Computed values

PET-OMat-S (machine-learned potential) gives PuIn2 [Cmmm] (+2.25% equibiaxial strain in (100)) (remark: not the ground state) an E_strain of 4.909 meV per atom and an average in-plane stress (σ_xx + σ_yy)/2 (tensile > 0) of 1.311 GPa.
DFT-PBEsol gives IrCo5Ni [I4mm] a volume of 11 Å^3/atom.